Within the learned potential PET-MAD, at its own relaxed structure and not DFT's, Au2InSn2 (P6_3/mmc, no. 194) is found to have a MLIP-relaxed volume of 23.97 Å^3/atom, a MLIP formation energy (MLIP-relaxed structures) of -0.129 eV/atom and a MLIP energy above competing phases (MLIP-relaxed structures) of 43 meV atom⁻¹. W3Ge2 (P21/m) was studied in the learned potential PET-MAD, at its own relaxed structure and not DFT's, where its MLIP-relaxed volume equals 18.77 Å^3/atom, its MLIP formation energy (MLIP-relaxed structures) equals 0.095 eV/atom and its MLIP energy above competing phases (MLIP-relaxed structures) equals 95 meV atom⁻¹. AgCuSbO4 (P-1, no. 2) was studied in the learned potential PET-MAD, at its own relaxed structure and not DFT's, where its MLIP-relaxed volume equals 14.50 Å^3/atom, its MLIP formation energy (MLIP-relaxed structures) equals -0.901 eV/atom and its MLIP energy above competing phases (MLIP-relaxed structures) equals 112 meV atom⁻¹. SrHf2O5 (Pnma, no. 62) was studied in the learned potential PET-MAD, at its own relaxed structure and not DFT's, where its MLIP-relaxed volume equals 13.22 Å^3/atom, its MLIP formation energy (MLIP-relaxed structures) equals -3.558 eV/atom and its MLIP energy above competing phases (MLIP-relaxed structures) equals 163 meV atom⁻¹.